Computed values

When HfIrSb (space group P-42m, tetragonal) is calculated with optPBE-vdW, the D(E) averaged from about 0.4 eV below to about 0.4 eV above EF is 0.361 states/eV per atom and the ΔE relative to the F-43m configuration is 238.5 meV/atom.
We ran r2SCAN+rVV10 on NiRuAl3 (space group I4mm) and found that its D(E) averaged from about 0.4 eV below to about 0.4 eV above EF is 0.276 states/eV per atom and its ΔE relative to the Cmmm configuration is -48.46 meV/atom.
When ScIn2SiS2 (space group C2/c) (at 1 GPa) is calculated with DFT (PBEsol), the D(E) averaged from about 0.4 eV below to about 0.4 eV above EF is 0.280 states/eV per atom.
We ran DFT (PBEsol) on Mg4NiPtS8 (space group C2/m, monoclinic) (+1.6% uniaxial deformation along [100], cell otherwise fixed) (remark: doubtful: the average over energy may be far from the value at the Fermi level itself, and can even change the other way) and found that its D(E) averaged from about 0.4 eV below to about 0.4 eV above EF is 0.355 states/eV per atom.
When BaHO2V (space group P4/mmm, tetragonal) (at the lattice parameters of SrVO2H) is calculated with DFT (PBEsol), the D(E) averaged from about 0.4 eV below to about 0.4 eV above EF is 0.440 states/eV per atom and the maximum site-projected spin moment is 0.843 Bohr magnetons.
When B2Mn6Si (space group Immm, orthorhombic) (-2.4% (100) biaxial strain, out-of-plane dimension fixed) is calculated with DFT (r2SCAN), the D(E) averaged from about 0.4 eV below to about 0.4 eV above EF is 0.958 states/eV per atom, the strain energy is 26.29 meV/atom and the mean in-plane stress σ∥ (positive = tensile) is -19.57 GPa.
We ran DFT (r2SCAN) on FeMnSi2Y (space group F222, orthorhombic) and found that its D(E) averaged from about 0.4 eV below to about 0.4 eV above EF is 0.516 states/eV per atom, its spin polarization ratio near the Fermi energy is -27.31 % and its maximum site-projected spin moment is 2.540 Bohr magnetons.
When CrFeTa2 (space group Fm-3m, cubic) is calculated with v2-sregTM, the D(E) averaged from about 0.4 eV below to about 0.4 eV above EF is 0.519 states/eV per atom.
When HfNb3In2 (space group P1) (-3% biaxial strain in the (001) plane) is calculated with DFT (PBEsol), the D(E) averaged from about 0.4 eV below to about 0.4 eV above EF is 0.745 states/eV per atom, the strain energy is 25.71 meV/atom and the mean in-plane stress σ∥ (positive = tensile) is -7.595 GPa.
When Fe3B (triiron boride) (space group Pnma, orthorhombic) (+2% (010) biaxial strain, out-of-plane dimension fixed) is calculated with DFT (PBEsol), the D(E) averaged from about 0.4 eV below to about 0.4 eV above EF is 0.922 states/eV per atom, the spin polarization ratio near the Fermi energy is -7.37 %, the maximum site-projected spin moment is 2.212 Bohr magnetons, the strain energy is 8.763 meV/atom and the mean in-plane stress σ∥ (positive = tensile) is 6.950 GPa.
We ran optB88-vdW on La8P2SSeTe4 (space group C2/m, monoclinic) and found that its D(E) averaged from about 0.4 eV below to about 0.4 eV above EF is 0.415 states/eV per atom.
We ran DFT (PBEsol) on Co2Cr (space group Pnma, orthorhombic) (at the lattice parameters of CrRh2) (remark: doubtful: the cells may be in different spin or electronic states, so their differences needn't come from the stated change) and found that its D(E) averaged from about 0.4 eV below to about 0.4 eV above EF is 1.387 states/eV per atom, its Hill shear modulus is 69.96 GPa and its polycrystalline Young's modulus (Hill) is 78.62 GPa.
When MoNbS8W2 (space group P3m1, trigonal) (+1.2% [1-100] uniaxial strain) is calculated with GFN1-xTB (tight binding) (remark: doubtful: it relaxed to a cell whose proportions differ from the given one's by over 8%), the D(E) averaged from about 0.4 eV below to about 0.4 eV above EF is 0.263 states/eV per atom, the strain energy is 1.202 meV/atom and the uniaxial tensile stress (negative in compression) is 1.805 GPa.
When NbPt4Se8Te2 (space group P3m1, trigonal) (at 0.5 GPa) is calculated with HSE06+D3(BJ), the D(E) averaged from about 0.4 eV below to about 0.4 eV above EF is 0.265 states/eV per atom.
When SrCaFeGeO6 (space group P4/nmm) is calculated with WC, the D(E) averaged from about 0.4 eV below to about 0.4 eV above EF is 0.209 states/eV per atom, the spin polarization ratio near the Fermi energy is -44.49 % and the maximum site-projected spin moment is 2.748 Bohr magnetons.
We ran GAM on MoPt2Se8V (space group P2/m, monoclinic) and found that its D(E) averaged from about 0.4 eV below to about 0.4 eV above EF is 0.527 states/eV per atom, its spin polarization ratio near the Fermi energy is 50.87 % and its maximum site-projected spin moment is 1.719 Bohr magnetons.